Relaxed structures from a DFT study of a Ge dangling bond (backed by two Si and one Ge) near the interface of SiO2 on relaxed Si0.5Ge0.5(001)

They can include metastable forms and reference structures, such as a clean host or a free molecule. Learned potentials proposed many of the starting structures, and made any amorphous part.

A reaction's end (Ge47H5O72SSi89, net moment 1 μB), relaxed in r2SCAN:
214
Lattice="11.1006 0 0 0 11.1006 0 0.0499 0.6202 30.3851" pbc="T T T"
O 10.461 5.53 0.132
O 10.951 0.365 0.325
O 5.376 9.189 0.406
O 3.535 10.962 0.448
Ge 6.643 1.165 0.525
Ge 1.693 7.329 0.485
Si 4.703 4.789 0.704
Si 6.625 6.306 0.735
Si 0.962 1.472 0.797
Si 9.929 10.277 0.813
Si 9.532 4.447 0.908
Si 5.856 8.307 1.708
Si 2.71 0.328 1.823
Ge 5.63 2.937 1.917
Si 2.858 5.746 1.878
Ge 0.111 8.572 1.927
Si 8.234 0.168 2.048
Ge 10.981 3.037 2.108
Si 8.201 5.653 2.32
Ge 4.237 7.19 3.227
Ge 4.125 1.597 3.288
Si 1.459 4.389 3.303
Ge 9.733 7.183 3.347
Si 6.979 9.748 3.298
Si 1.534 9.903 3.3
Ge 9.599 1.577 3.458
Si 6.937 4.175 3.546
Ge 5.531 11.187 4.637
Ge 0.038 0.131 4.694
Si 2.787 3.001 4.705
Ge 0.035 5.724 4.711
Ge 5.512 5.686 4.734
Si 2.86 8.539 4.694
Si 8.371 8.532 4.762
Si 8.326 2.927 4.921
Ge 6.929 1.466 6.147
Ge 1.43 1.575 6.089
Si 4.114 4.343 6.136
Si 9.734 4.359 6.147
Ge 1.462 7.134 6.086
Ge 6.992 7.088 6.102
Si 4.161 9.889 6.11
Si 9.727 9.893 6.128
Ge 0.033 2.98 7.509
Ge 5.546 2.959 7.498
Si 2.763 5.703 7.506
Si 8.347 5.698 7.511
Ge 0.04 8.53 7.505
Ge 5.582 8.533 7.485
Si 8.344 11.217 7.52
Si 2.791 11.252 7.481
Ge 4.135 1.555 8.898
Ge 9.699 1.556 8.884
Si 1.421 4.341 8.899
Si 6.986 4.321 8.879
Ge 4.149 7.117 8.865
Ge 9.699 7.115 8.894
Si 1.444 9.9 8.892
Si 6.982 9.877 8.9
Ge 5.56 5.694 10.247
Si 2.784 2.983 10.267
Si 8.348 2.97 10.271
Ge 11.096 5.678 10.281
Si 2.802 8.527 10.267
Si 8.322 8.524 10.274
Ge 0.025 11.255 10.283
Ge 5.581 11.256 10.289
Si 4.139 4.348 11.633
Ge 1.428 7.095 11.641
Si 9.68 9.889 11.632
Ge 1.44 1.593 11.68
Ge 6.996 1.59 11.698
Si 9.69 4.313 11.678
Ge 6.958 7.107 11.66
Si 4.171 9.882 11.654
Si 2.777 5.667 13.036
Si 8.305 5.673 13.026
Ge 11.058 8.488 12.978
Si 2.824 11.259 13.016
Ge 0.036 3.012 13.098
Ge 5.553 3.056 13.054
Ge 5.541 8.511 13.075
Si 8.379 11.26 13.06
Si 1.386 9.871 14.26
Ge 4.213 1.573 14.419
Ge 9.693 7.018 14.404
Si 7.029 9.859 14.398
Ge 9.735 1.583 14.485
Si 1.464 4.352 14.513
Si 6.909 4.449 14.489
Ge 4.079 7.08 14.452
Si 2.624 8.504 15.706
Si 8.27 3.014 15.766
Si 8.391 8.493 15.77
Ge 0.118 11.206 15.787
Ge 5.682 11.241 15.78
Ge 0.059 5.755 15.933
Ge 5.535 5.864 15.966
Si 2.707 2.98 16.071
Ge 3.772 10.202 16.862
Si 2.064 0.79 17.012
Si 10.202 9.41 16.972
Si 7.108 1.523 17.129
H 1.665 3.474 17.095
Si 0.843 7.752 17.087
Si 4.281 4.303 17.295
Ge 9.659 4.275 17.272
Si 6.93 7.393 17.27
O 8.239 0.747 18.039
S 10.684 2.52 18.165
O 7.574 6.335 18.319
O 6.334 8.552 18.287
H 3.978 9.799 18.312
Si 5.548 2.643 18.414
O 3.401 5.111 18.476
O 9.801 9.808 18.527
O 1.931 0.707 18.684
O 1.09 7.632 18.733
O 4.415 1.538 18.853
Si 8.749 5.546 19.08
Si 8.877 10.946 19.218
H 11.087 3.123 19.288
O 0.929 5.169 19.532
Si 2.986 1.528 19.6
O 9.869 6.608 19.591
O 2.354 2.997 19.695
Si 2.429 4.585 19.663
O 6.264 3.109 19.796
Si 0.368 6.668 19.816
Si 6.507 9.091 19.809
O 7.596 10.269 19.943
O 9.795 0.625 20.324
O 8.113 4.836 20.398
O 5.07 9.625 20.363
O 6.987 7.914 20.84
Si 6.692 4.212 20.878
O 5.526 5.328 20.939
O 3.243 0.99 21.086
O 2.939 5.017 21.127
O 3.894 7.407 21.132
O 0.685 7.117 21.33
Si 4.183 5.894 21.62
Si 4.3 8.899 21.601
Si 10.418 11.378 21.784
O 10.013 9.839 22.02
O 0.927 11.462 21.997
O 2.992 9.708 22.074
Si 2.514 11.253 22.248
O 6.856 3.459 22.287
Si 6.822 7.937 22.456
O 5.418 8.709 22.786
O 9.736 1.23 22.885
Si 0.537 6.858 22.916
O 6.84 6.432 23.027
O 4.214 5.795 23.234
O 8.017 8.682 23.192
O 11.016 5.408 23.264
Si 9.555 9.066 23.347
O 10.593 7.878 23.578
O 3.031 0.639 23.7
O 1.956 7.043 23.651
Si 6.508 3.038 23.805
O 5.099 2.266 23.913
Si 9.217 1.94 24.236
O 9.728 3.445 24.203
O 7.607 1.965 24.297
Si 3.198 6.327 24.381
Si 10.082 4.964 24.511
Si 7.139 5.905 24.535
O 9.575 9.976 24.646
Si 4 1.418 24.741
O 6.533 4.406 24.692
O 8.742 5.85 24.685
O 2.728 5.066 25.256
O 3.928 7.409 25.326
O 3.084 2.482 25.528
O 9.762 1.235 25.587
O 6.513 6.971 25.593
O 4.686 11.533 25.843
O 10.888 5.078 25.9
Si 10.131 10.793 25.881
O 0.638 10.625 26.019
Si 3.149 3.899 26.277
Si 5.186 7.577 26.33
O 5.26 9.137 26.769
O 4.597 4.179 26.933
Si 4.493 10.531 27.116
O 9.452 10.21 27.23
O 2.901 10.288 27.304
Si 1.426 10.899 27.413
O 2.143 3.861 27.514
Si 10.613 5.032 27.484
O 1.355 1.378 27.69
O 4.973 6.691 27.668
O 9.109 5.547 27.815
O 10.798 3.513 28.062
Si 5.157 5.137 28.103
O 0.576 6.044 28.183
Si 1.17 2.854 28.288
O 6.704 4.698 28.257
O 5.007 11.149 28.541
Si 10.146 9.68 28.591
O 0.608 10.152 28.595
O 10.197 8.085 28.763
Si 7.978 5.388 28.957
Si 0.173 7.036 29.401
O 4.405 4.965 29.527
O 7.45 6.789 29.631
H 7.413 2.3 29.673
O 1.579 2.833 29.843
O 9.316 10.314 29.819
O 8.587 4.435 30.137
Si 5.05 11.266 30.18
H 2.771 8.951 30.352

A reaction's end (Ge47H5O72SSi89, net moment 1 μB), relaxed in HSE06:
214
Lattice="11.1006 0 0 0 11.1006 0 0.0499 0.6202 30.3851" pbc="T T T"
O 10.486 5.499 0.156
O 10.973 0.364 0.35
O 5.39 9.187 0.419
Ge 6.664 1.158 0.53
Ge 1.71 7.316 0.508
O 3.558 10.96 0.468
Si 4.717 4.802 0.734
Si 0.981 1.474 0.813
Si 6.635 6.309 0.775
Si 9.95 10.277 0.827
Si 9.535 4.44 0.934
Si 5.867 8.314 1.725
Si 2.731 0.33 1.835
Ge 5.652 2.934 1.92
Si 2.874 5.745 1.911
Ge 0.131 8.569 1.941
Si 8.251 0.165 2.059
Ge 10.994 3.033 2.131
Si 8.22 5.657 2.345
Ge 4.253 7.198 3.245
Ge 4.147 1.602 3.299
Si 1.476 4.385 3.325
Si 6.998 9.747 3.311
Si 1.555 9.906 3.31
Ge 9.755 7.188 3.366
Ge 9.612 1.571 3.476
Si 6.956 4.169 3.556
Ge 5.552 11.189 4.647
Ge 0.058 0.127 4.705
Si 2.808 3.001 4.719
Ge 0.055 5.725 4.729
Ge 5.534 5.685 4.738
Si 2.879 8.546 4.709
Si 8.389 8.534 4.775
Si 8.344 2.926 4.935
Ge 1.453 1.57 6.098
Si 4.135 4.346 6.144
Ge 1.484 7.137 6.1
Ge 7.015 7.083 6.109
Si 4.181 9.893 6.122
Si 9.747 9.893 6.138
Ge 6.949 1.464 6.161
Si 9.753 4.357 6.16
Ge 0.061 2.98 7.515
Ge 5.566 2.962 7.507
Si 2.79 5.705 7.515
Si 8.367 5.695 7.521
Ge 0.059 8.533 7.516
Ge 5.605 8.531 7.488
Si 8.369 11.215 7.528
Si 2.811 11.251 7.494
Ge 4.153 1.558 8.907
Ge 9.731 1.555 8.886
Si 1.453 4.342 8.905
Si 7.008 4.321 8.89
Ge 4.174 7.119 8.875
Ge 9.721 7.113 8.901
Si 1.467 9.898 8.906
Si 7.006 9.874 8.901
Si 2.811 2.99 10.282
Si 8.381 2.967 10.265
Ge 0.027 5.679 10.281
Ge 5.582 5.695 10.26
Si 2.824 8.523 10.278
Si 8.344 8.522 10.275
Ge 0.054 11.259 10.297
Ge 5.602 11.251 10.282
Si 9.703 9.883 11.63
Ge 1.47 1.602 11.7
Ge 7.026 1.584 11.674
Si 4.166 4.349 11.656
Si 9.725 4.31 11.668
Ge 1.459 7.084 11.658
Ge 6.983 7.111 11.67
Si 4.188 9.885 11.654
Ge 5.619 3.05 13.034
Si 8.351 5.671 13.009
Ge 11.091 8.494 12.979
Si 8.388 11.248 13.039
Si 2.867 11.268 13.028
Ge 0.05 3.017 13.113
Si 2.795 5.654 13.073
Ge 5.552 8.514 13.077
Si 1.412 9.889 14.263
Ge 4.274 1.597 14.413
Ge 9.727 7.014 14.398
Si 7.038 9.864 14.394
Ge 9.721 1.578 14.457
Si 6.982 4.437 14.469
Ge 4.095 7.09 14.468
Si 1.471 4.343 14.562
Si 2.638 8.53 15.723
Si 8.387 8.475 15.736
Si 8.343 3.027 15.792
Ge 0.096 11.228 15.755
Ge 5.729 11.261 15.8
Si 2.842 2.887 15.879
Ge 5.581 5.82 15.911
Ge 0.075 5.767 15.972
Ge 3.755 10.278 16.843
Si 10.186 9.418 16.916
Si 2.02 0.874 16.951
Si 0.836 7.802 17.094
Si 7.159 1.565 17.158
Si 4.303 4.246 17.194
Si 6.97 7.318 17.236
Ge 9.834 4.171 17.297
O 8.382 0.912 18.063
O 7.701 6.266 18.221
O 3.474 5.157 18.327
O 6.313 8.424 18.269
H 3.931 9.893 18.305
Si 5.505 2.606 18.41
O 9.761 9.807 18.463
O 1.83 0.788 18.612
O 4.364 1.497 18.823
O 1.006 7.78 18.756
Si 8.817 5.458 19.058
Si 8.87 10.946 19.174
O 1.034 5.302 19.31
Si 2.907 1.582 19.523
O 2.353 3.081 19.455
Si 2.483 4.659 19.501
O 9.884 6.541 19.634
Si 6.483 9.067 19.745
O 6.084 3.153 19.822
Si 0.38 6.699 19.787
O 7.519 10.295 19.774
O 9.76 0.564 20.321
O 8.037 4.807 20.329
O 5.046 9.608 20.283
O 7.001 7.976 20.84
S 10.746 3.127 20.853
Si 6.622 4.243 20.862
O 3.071 1.121 21.047
O 2.969 5.01 20.993
O 5.527 5.417 20.983
O 3.821 7.445 21.1
O 0.724 7.008 21.334
H 9.553 3.171 21.449
Si 4.263 8.935 21.536
Si 4.132 5.936 21.582
H 0.165 3.967 21.759
Si 10.379 11.378 21.8
O 2.986 9.792 21.986
O 10.018 9.814 22.002
O 0.868 11.438 22.108
Si 2.467 11.312 22.229
O 6.842 3.483 22.266
Si 6.792 8.019 22.449
O 5.363 8.751 22.732
O 9.568 1.093 22.935
Si 0.489 6.817 22.917
O 6.846 6.527 23.044
O 4.088 5.832 23.188
O 7.936 8.835 23.195
O 11.044 5.346 23.317
Si 9.514 9.056 23.312
O 10.409 7.747 23.449
O 3.032 0.668 23.673
O 1.858 7.092 23.726
Si 6.462 3.086 23.785
O 5.09 2.258 23.878
O 9.842 3.34 24.223
Si 9.173 1.892 24.273
O 7.581 2.081 24.353
Si 3.141 6.368 24.387
Si 10.081 4.884 24.539
Si 7.111 5.925 24.522
O 6.401 4.471 24.636
Si 3.991 1.435 24.726
O 8.7 5.708 24.661
O 9.68 9.851 24.669
O 2.72 5.105 25.283
O 3.939 7.428 25.299
O 3.099 2.523 25.506
O 9.657 1.14 25.614
O 6.527 6.991 25.602
O 4.657 11.553 25.843
O 10.847 5.06 25.936
Si 10.127 10.728 25.899
O 0.636 10.653 26.046
Si 3.143 3.924 26.285
Si 5.186 7.595 26.318
O 5.252 9.156 26.751
O 4.577 4.198 26.969
Si 4.487 10.545 27.116
O 9.456 10.132 27.243
O 2.899 10.296 27.318
Si 1.425 10.904 27.436
O 2.125 3.857 27.508
Si 10.599 5.022 27.52
O 1.362 1.378 27.725
O 4.966 6.711 27.653
O 9.102 5.542 27.858
O 10.795 3.507 28.095
Si 5.148 5.168 28.122
O 0.57 6.038 28.197
Si 1.171 2.856 28.308
O 6.691 4.719 28.283
O 5.011 11.144 28.545
Si 10.155 9.658 28.617
O 0.613 10.139 28.606
O 10.207 8.071 28.822
Si 7.967 5.394 28.994
Si 0.187 7.016 29.432
O 4.406 5.024 29.551
H 7.437 2.291 29.676
O 7.446 6.792 29.668
O 9.336 10.322 29.832
O 1.588 2.84 29.859
O 8.574 4.44 30.171
Si 5.064 11.259 30.186
H 2.789 8.928 30.356

A reaction's end (Ge47H5O72SSi89, net moment 1 μB), relaxed in HSE06:
214
Lattice="11.1006 0 0 0 11.1006 0 0.0499 0.6202 30.3851" pbc="T T T"
O 10.448 5.547 0.158
O 10.947 0.357 0.35
O 5.38 9.184 0.419
Ge 6.649 1.159 0.53
Ge 1.695 7.322 0.503
O 3.546 10.956 0.465
Si 4.709 4.796 0.728
Si 0.962 1.466 0.793
Si 6.628 6.304 0.764
Si 9.932 10.266 0.829
Si 9.53 4.453 0.927
Si 5.858 8.308 1.721
Si 2.712 0.33 1.825
Ge 5.636 2.933 1.923
Si 2.862 5.746 1.898
Ge 0.116 8.566 1.944
Si 8.235 0.162 2.056
Ge 10.991 3.037 2.111
Si 8.203 5.651 2.343
Ge 4.239 7.196 3.237
Ge 4.125 1.601 3.294
Si 1.466 4.387 3.315
Si 6.982 9.745 3.307
Si 1.539 9.908 3.307
Ge 9.735 7.185 3.363
Ge 9.602 1.577 3.46
Si 6.938 4.169 3.557
Ge 5.532 11.187 4.639
Ge 0.04 0.132 4.697
Si 2.79 3.003 4.714
Ge 0.038 5.722 4.72
Ge 5.515 5.687 4.737
Si 2.864 8.545 4.701
Si 8.373 8.534 4.772
Si 8.33 2.925 4.927
Ge 6.932 1.463 6.15
Ge 1.432 1.574 6.094
Si 4.115 4.346 6.141
Ge 1.466 7.136 6.09
Ge 6.995 7.086 6.107
Si 4.163 9.893 6.116
Si 9.729 9.897 6.133
Si 9.736 4.358 6.153
Si 2.794 0.153 7.485
Ge 0.035 2.98 7.512
Ge 5.55 2.961 7.498
Si 2.767 5.705 7.51
Si 8.35 5.697 7.514
Ge 0.043 8.533 7.507
Ge 5.585 8.534 7.487
Si 8.347 11.216 7.524
Ge 4.138 1.558 8.899
Ge 9.701 1.558 8.887
Si 1.426 4.342 8.899
Si 6.99 4.321 8.88
Ge 4.151 7.119 8.867
Ge 9.701 7.118 8.895
Si 1.449 9.902 8.893
Si 6.985 9.878 8.901
Ge 5.565 5.695 10.246
Si 2.787 2.987 10.267
Si 8.35 2.972 10.271
Ge 11.1 5.679 10.279
Si 2.805 8.531 10.266
Si 8.324 8.526 10.274
Ge 0.029 11.256 10.283
Ge 5.585 11.258 10.287
Si 4.141 4.352 11.629
Ge 1.431 7.099 11.638
Si 9.682 9.891 11.628
Ge 1.444 1.596 11.68
Ge 6.997 1.593 11.698
Si 9.691 4.316 11.673
Ge 6.961 7.11 11.661
Si 4.173 9.885 11.651
Si 2.782 5.673 13.028
Si 8.309 5.673 13.021
Ge 11.058 8.489 12.974
Si 2.827 11.257 13.013
Ge 0.037 3.018 13.093
Ge 5.554 3.06 13.051
Ge 5.542 8.515 13.073
Si 8.384 11.262 13.052
Si 1.39 9.87 14.254
Ge 4.215 1.571 14.418
Ge 9.696 7.019 14.402
Si 7.037 9.863 14.39
Ge 9.737 1.586 14.476
Si 1.471 4.36 14.501
Si 6.915 4.449 14.481
Ge 4.079 7.085 14.451
Si 2.62 8.508 15.704
Si 8.276 3.016 15.76
Si 8.395 8.499 15.761
Ge 0.124 11.212 15.771
Ge 5.693 11.244 15.775
Ge 0.066 5.756 15.925
Si 2.712 2.991 16.049
Ge 5.544 5.865 15.954
Ge 3.777 10.208 16.85
Si 2.071 0.797 16.994
Si 10.206 9.42 16.959
Si 7.112 1.533 17.128
H 1.661 3.467 17.072
Si 0.836 7.756 17.085
Si 4.282 4.303 17.273
Ge 9.68 4.263 17.26
Si 6.942 7.389 17.259
O 8.231 0.77 18.058
S 10.698 2.502 18.133
O 7.609 6.331 18.288
O 6.338 8.534 18.281
H 3.983 9.803 18.301
Si 5.539 2.648 18.397
O 3.408 5.113 18.453
O 9.804 9.832 18.506
O 1.937 0.719 18.663
O 1.074 7.629 18.729
O 4.413 1.535 18.823
Si 8.759 5.529 19.068
H 0.052 3.109 19.232
Si 8.879 10.954 19.216
O 0.944 5.167 19.514
Si 2.992 1.533 19.58
Si 2.444 4.59 19.643
O 9.875 6.581 19.6
O 2.37 3.005 19.676
O 6.225 3.125 19.785
Si 0.372 6.655 19.813
Si 6.511 9.083 19.797
O 7.604 10.255 19.927
O 9.791 0.62 20.333
O 5.074 9.623 20.341
O 8.102 4.817 20.37
O 6.981 7.915 20.835
Si 6.683 4.21 20.867
O 5.536 5.339 20.958
O 3.248 1.003 21.067
O 2.956 5.025 21.101
O 3.901 7.419 21.134
O 0.689 7.089 21.331
Si 4.186 5.905 21.617
Si 4.307 8.913 21.587
Si 10.432 11.388 21.788
O 10.051 9.85 22.042
O 0.94 11.486 21.985
O 3.004 9.728 22.056
Si 2.524 11.271 22.234
O 6.859 3.448 22.268
Si 6.821 7.959 22.449
O 5.422 8.738 22.771
O 9.751 1.234 22.893
Si 0.528 6.842 22.916
O 6.837 6.464 23.036
O 4.191 5.806 23.228
O 8.017 8.717 23.162
O 11.011 5.394 23.272
Si 9.558 9.065 23.345
O 10.567 7.854 23.557
O 3.04 0.651 23.688
O 1.935 7.038 23.668
Si 6.514 3.036 23.787
O 5.126 2.235 23.901
Si 9.237 1.935 24.247
O 7.63 1.992 24.292
O 9.787 3.424 24.253
Si 3.187 6.33 24.385
Si 10.085 4.959 24.526
Si 7.127 5.904 24.529
Si 4.016 1.413 24.734
O 6.505 4.41 24.661
O 8.725 5.812 24.676
O 9.573 9.935 24.668
O 2.741 5.068 25.266
O 3.926 7.408 25.325
O 3.12 2.493 25.517
O 9.748 1.201 25.591
O 6.507 6.961 25.596
O 4.68 11.525 25.845
O 10.875 5.126 25.916
Si 10.122 10.766 25.893
O 0.628 10.6 26.025
Si 3.16 3.899 26.283
Si 5.183 7.575 26.33
O 5.254 9.134 26.767
O 4.593 4.184 26.964
Si 4.489 10.525 27.118
O 9.448 10.197 27.247
O 2.897 10.287 27.305
Si 1.42 10.89 27.41
O 2.137 3.844 27.502
Si 10.606 5.035 27.496
O 1.343 1.37 27.667
O 4.973 6.694 27.669
O 9.106 5.545 27.843
O 10.791 3.506 28.037
Si 5.156 5.149 28.124
O 0.573 6.023 28.216
Si 1.158 2.842 28.269
O 6.7 4.705 28.284
O 5.002 11.134 28.547
Si 10.152 9.674 28.603
O 0.61 10.154 28.6
O 10.213 8.081 28.767
Si 7.975 5.391 28.983
Si 0.172 7.029 29.421
O 4.408 4.995 29.549
H 7.421 2.297 29.678
O 7.447 6.786 29.661
O 1.557 2.811 29.824
O 9.328 10.3 29.835
O 8.587 4.437 30.159
Si 5.053 11.256 30.186
H 2.775 8.939 30.359
